Calculated properties

* rearranged form of amorphous Al2O3 with OH, then modified (added HCl: 0.9 per nm²), recoil ejection of AlCl from the surface, kick along the outward normal to the group fragment of 1 Al and 1 Cl as a whole, which has 4 Al-O bonds to the surface and whose Al lies 2.50 Å below the highest atom, 1.11 nm² cell at 0 K, one trajectory after a recoil of 20.39 eV: r²SCAN molecular dynamics (remark: a learned potential made the glass) kinetic energy of the fragment of 1 Al and 1 Cl along the normal (at 65.42 fs) 4.39 eV, kinetic energy of the fragment of 1 Al and 1 Cl along the normal (at 80.42 fs) 3.93 eV, kinetic energy of the fragment of 1 Al and 1 Cl along the normal (at 93.92 fs) 3.61 eV